Simulation summary

Task: estimate the G0W0 from r2SCAN, before the exciton result for Li3PS4 in I-42m.
Answer: computed G₀W₀ quasiparticle gap (excitonic effects neglected) 5.05 eV

Task: estimate the G0W0 from r2SCAN, before the exciton result for tetragonal magnesium cobalt hydride.
Answer: computed G₀W₀ quasiparticle gap (excitonic effects neglected) 1.02 eV

Q: What does G0W0 from r2SCAN, before the exciton give for SrBe₂P₂O₈ in P2₁/c?
A: The computed G₀W₀ quasiparticle gap (excitonic effects neglected) is 9.35 eV.

Task: estimate the G0W0 from r2SCAN, before the exciton result for vacancy-ordered double perovskite cesium hafnium bromide in Fm-3m.
Answer: computed G₀W₀ quasiparticle gap (excitonic effects neglected) 5.77 eV